DFT results

HSEsol gives the (101) surface plane of Ru2Ti3 [P4/mmm] (11.9 Å thick layer) an E_vac − EF of 3.76 eV.